Simulation summary

At the HSE06 level, the point defect v_{Al}^{0} in aluminum antimonide [P3m1, #156] (under +0.8% of biaxial strain in the (0001) plane, 36-atom cell) shows a net μ_spin per cell of 3 μB and a highest spin magnetic moment among all atomic sites of 0.253 μB. According to HSE06, the point defect P_{Se} (site 3 of 3) in ordered Sn0.5Ge0.5S0.5Se1.5 [P3m1, #156] (1 in 12) has a net μ_spin per cell of 1 μB and a highest spin magnetic moment among all atomic sites of 0.295 μB. At the LDA level, a neutral Sb vacancy (site 2 of 3) in GeBiSb3Te7 [P3m1] (36-atom cell) (remark: doubtful) shows a net μ_spin per cell of 0.000 μB and a highest spin magnetic moment among all atomic sites of 0.000 μB. At the vdW-DF-C09 level, a neutral Li vacancy in chalcopyrite LiInTe2 [I-42d] (32-atom cell) (remark: doubtful: the moment doesn't fit the electron count, so bands are partly filled on this k-mesh) shows a net μ_spin per cell of 0.788 μB and a highest spin magnetic moment among all atomic sites of 0.133 μB. According to r²SCAN, the point defect Sb_{Si} in cubic perovskite strontium metasilicate (1 in 8) has a net μ_spin per cell of 0.925 μB and a highest spin magnetic moment among all atomic sites of 0.322 μB. According to PBE, the point defect Mn_{Zn} (site 2 of 3) in ordered Mg0.25Zn0.75O [Cm, #8] (1 in 12) has a net μ_spin per cell of 4.969 μB and a highest spin magnetic moment among all atomic sites of 3.844 μB. At the rSCAN level, the point defect Ga_{Ni} in nickel tungstate [P2/c, #13] (1 in 4) shows a net μ_spin per cell of 5 μB and a highest spin magnetic moment among all atomic sites of 1.571 μB. According to PBE+U, the point defect v_{F}^{0} in cesium hexafluoromanganate(IV) [Fm-3m, #225] (36-atom cell) has a net μ_spin per cell of 13 μB and a highest spin magnetic moment among all atomic sites of 3.699 μB. According to HSE06, the point defect P_{Se} in Li3LaCSe [Cm, #8] (1 in 4) (remark: doubtful) has a net μ_spin per cell of 0.252 μB and a highest spin magnetic moment among all atomic sites of 0.079 μB. At the PBEsol level, the point defect N_{O} (next to 1 Ti) in ordered BaZr0.5Ti0.5O3 [P4mm, #99] (1 in 24) shows a net μ_spin per cell of 1 μB and a highest spin magnetic moment among all atomic sites of 0.498 μB. At the r²SCAN level, the point defect N_{O} (6-fold site) in Na6MgO4 [P63mc, #186] (1 in 16) shows a net μ_spin per cell of 1 μB and a highest spin magnetic moment among all atomic sites of 0.658 μB. According to r²SCAN, Ba substituting for Rb in Rb2NaFeF6 [Fm-3m] (1 in 8) has a net μ_spin per cell of 19 μB and a highest spin magnetic moment among all atomic sites of 4.145 μB.